Computed values

Task: estimate the PET-MAD-S 1.6 (machine-learned potential) result for orthorhombic tridymite (silicon(IV) oxide) (C2221, no. 20) (-1.2% equibiaxial strain in (001)).
Answer: energy relative to the unstrained cell 1.346 meV/atom and mean in-plane stress, positive in tension -1.035 GPa

Q: What does DFT (PBEsol) give for ScRh6C2Se2 (Pm) (+2% biaxial strain in the (010) plane)?
A: The lattice constant a is 7.274 Å, the lattice constant b is 3.117 Å, the lattice constant c is 7.321 Å, the density is 8.992 g/cm³, the mean distance to the nearest neighbour is 2.133 Å and the shortest distance from Sc to its first shell of neighbours is 2.440 Å.